First-principles data

## 4H-SiC (P6$_{3}$mc, No. 186), B$_{\mathrm{Si}}$–Be$_{\mathrm{Si}}$ center, 4H polytype, charge -1, C1 symmetry
RPBE at r2SCAN's lattice results
bond length B-C (the shortest at the defect): 1.610 Å
mean distance from Be to 3 C neighbours (for the defect's Be): 1.794 Å